DFT results

compound & symmetry & method & shear modulus [GPa] & Young's modulus [GPa] \\
\hline
IrNa3B & P4/nmm & DFT (r2SCAN) & 19 & 45 \\
TlRa & Cmcm & DFT (r2SCAN) & 10 & 26 \\
MgSc(CN2)N & R3m & DFT (r2SCAN) & 39 & 107 \\
Ti4ZrC5 & C2/m & DFT (r2SCAN) & 181 & 438 \\
In2CuNaTe4 & I-42m & DFT (r2SCAN) & 12 & 32 \\
FeMgYSrO6 & Pc & DFT (r2SCAN) & 85 & 217 \\
Fe2ScSmLi2H12 & I-42d & DFT (r2SCAN) & 53 & 131 \\
Li4ON2 & Imm2 & DFT (r2SCAN) & 46 & 110 \\
Sn4Mn4Ca3Na & P4mm & DFT (r2SCAN) & 26 & 65 \\
IrYH6 & R-3m & DFT (r2SCAN) & 42 & 108 \\
TiAlCaN3 & Cc & DFT-PBEsol & 61 & 161 \\
PdLi2H2 & I4/mmm & DFT (r2SCAN) & 33 & 80 \\
ThCu6O8 & Fm-3m & r2SCAN+U & 41 & 113 \\
Cu3NiPd2O6 & I4122 & DFT (r2SCAN) & 42 & 118 \\
Al3ZnGeN5 & P1 & DFT (r2SCAN) & 120 & 299 \\
Ni3Zn10O16 & P2/m & r2SCAN+U & 57 & 153 \\